- reaction Al(C2H5)2(Cp)* → Al(C2H5)2* + (Cp)* on Al/Co-terminated CoAl(110): r2SCAN+rVV10//rev-vdW-DF2 (remark: the same calculation in rev-vdW-DF2 missed its lab check; an adsorbate's ring lies on the surface, and has nearly left its metal; the program warned about an electronic state; no saddle was found on the path; the slab's lower magnetic state isn't used) energy of the proposed path's top above the adsorbed reactant 0.73 eV
- elementary step Al(C2H5)3* → Al(C2H5)2* + C2H5* over the Al termination of Al3Ti(110) in the presence of preadsorbed chlorine (10.0 atoms/nm²), slab area 1.4 × 10⁻¹⁴ cm² per cell: RPBE//rev-vdW-DF2 (remark: the surface itself rearranges; the layer has a lower arrangement that the search missed; may include a further rebuilding of the surface; no saddle was found on the path; the reactant is unbound in this method, so this means little) energy of the proposed path's top above the adsorbed reactant 0.43 eV
- reaction Al(C2H5)2(dmap)* → Al(C2H5)(dmap)* + C2H5* on Al-terminated NiAl(100), dmap: 1-dimethylamino-2-propoxide: optB88-vdW//rev-vdW-DF2 (remark: the same calculation in rev-vdW-DF2 missed its lab check; no saddle was found on the path) energy of the proposed path's top above the adsorbed reactant 0.00 eV, energy of the proposed path's top relative to the gas-phase reactant -2.42 eV
- Ru(dmbd)(CO)3* → Ru(CO)3* + dmbd* step on a ruthenium(0001) surface precovered with 3.8 CO per nm², 1.59 nm² cell, dmbd: 2,3-dimethylbutadiene: RPBE//rev-vdW-DF2 (remark: a ligand is bound by another atom than usual; an adsorbed state may be short-lived; the barrier may be far too high, as the top wasn't joined to the reactant; no saddle, as the path falls straight to the products) energy of the proposed path's top above the adsorbed reactant 0.80 eV
- reaction Mo((CH3)3CN)2Cl2* → Mo((CH3)3CN)2Cl* + Cl* on Mo(110) precovered with 9.1 NH per nm², slab area 1.75 × 10⁻¹⁴ cm² per cell: rev-vdW-DF2 (remark: this method missed its lab check on clean surfaces' barriers; the layer rearranges into a higher form than its reference, and a lower one may exist; the layer has a lower arrangement that the search missed; the barrier may be far too high, as the path may not begin at the reactant's lowest pose; no saddle was found on the path) energy of the proposed path's top above the adsorbed reactant 0.31 eV
- the reaction Co(CO)3(NO)* → Co(CO)2(NO)* + CO* on Co/Si-terminated CoSi(100) precovered with 12.8 H per nm², 1.17 nm² cell: r2SCAN+rVV10//rev-vdW-DF2 (remark: the same calculation in rev-vdW-DF2 missed its lab check on clean surfaces' barriers; the layer rearranges into a higher form than its reference, and a lower one may exist; an adsorbed state may be short-lived; it may split as it lands; the barrier may be far too high, as the top wasn't joined to the reactant; no saddle, as the path falls straight to the products; the slab's lower magnetic state isn't used) energy of the proposed path's top above the adsorbed reactant 0.24 eV
- reaction AlH3(N(CH3)3)* → AlH3* + N(CH3)3* on Al-terminated γ-TiAl(110) precovered with 3.7 CH3CH(CH3)O per nm², slab area 1.37 × 10⁻¹⁴ cm² per cell: r2SCAN+rVV10//rev-vdW-DF2 (remark: the same calculation in rev-vdW-DF2 missed its lab check on clean surfaces' barriers; the layer rearranges into a higher form than its reference, and a lower one may exist; it may split as it lands; the search may have missed a lower arrangement of the layer; the barrier may be far too high, as the top wasn't joined to the reactant; no saddle, as the path falls straight to the products; the slab's lower magnetic state isn't used) energy of the proposed path's top above the adsorbed reactant 1.06 eV